DFT results

Formula  Symmetry  Case  Theory  Remark  Result
rhombohedral CdZn4S4Te  #160  -  PET-MAD-S 1.6 (machine-learned potential)  -  GH 26.86 GPa; Young's modulus (Voigt–Reuss–Hill average) 70.67 GPa; C11 99.83 GPa; C12 47.08 GPa; C13 39.63 GPa; C33 122.8 GPa
cubic ZrAgCu4  #216  -  r2SCAN+rVV10  -  formation energy per atom -0.17 eV/atom
tetragonal ZnSc2InN  #123  -  HSE06  without LO-TO splitting  top zone-centre optical mode 366 cm⁻¹
Nb2CN  P3m1  -  PET-OMat-S (machine-learned potential)  -  atomic volume 14.0 Å^3/atom
NiCuAs  F-43m  -  r2SCAN+rVV10  -  formation energy per atom -0.09 eV/atom
monoclinic HfZrSn2O8  #5  -  PBEsol  -  atomic volume 11.3 Å^3/atom
FeRh3Al2  P4/mmm  +3% uniaxial strain along [100], other dimensions held  r2SCAN  -  average nearest-neighbor distance ⟨dNN⟩ 2.603 angstrom; shortest center-to-vertex distance in the Fe coordination polyhedron 2.618 angstrom; d_max from Fe to its first coordination shell 2.618 angstrom
orthorhombic ordered Al0.8Ga0.2N  #71  -1.2% biaxial strain in the (001) plane  r2SCAN  -  atomic volume 8.3 Å^3/atom
Sc2AsTe  R-3m  -  PBEsol  -  lowest optical-branch frequency at the BZ center (negative for an imaginary mode) 128.1 cm⁻¹
rhombohedral GaAl6P4As3  #160  -  SCAN  doubtful: it includes the strain energy of another functional's geometry  formation energy per atom -0.64 eV/atom
tetragonal Ru5RhAl6  #123  -  LDA  -  average DOS within approximately ±0.4 eV of the Fermi level 0.670 states/eV per atom
AuAlTe2  I-42d  -  SOGGA  doubtful: the gap is so narrow that the bands may be inverted  hole effective mass (harmonic mean over directions) 0.083 m_0